{"formula": "C16H6O8Pb2", "sg": "C2/m", "case": "F_O, 8j, frac. coords. 0.2 0.19 0.79", "xc": "r2SCAN+rVV10 with HSE06 band edges", "(+1/0) thermodynamic transition level above the valence band edge [eV]": 2.29, "(+1/0) thermodynamic transition level below the conduction band edge [eV]": 0.96, "(0/−1) thermodynamic transition level above the valence band edge [eV]": 2.37, "(0/−1) thermodynamic transition level below the conduction band edge [eV]": 0.88}
{"formula": "delta-GaSe", "sg": "P63mc", "case": "Br on Se's site, site 2a at 0 0 0.36", "xc": "r2SCAN+rVV10 with HSE06 band edges", "(+1/0) thermodynamic transition level above the valence band edge [eV]": 1.19, "(+1/0) thermodynamic transition level below the conduction band edge [eV]": 0.67, "(0/−1) thermodynamic transition level above the valence band edge [eV]": 1.25, "(0/−1) thermodynamic transition level below the conduction band edge [eV]": 0.61}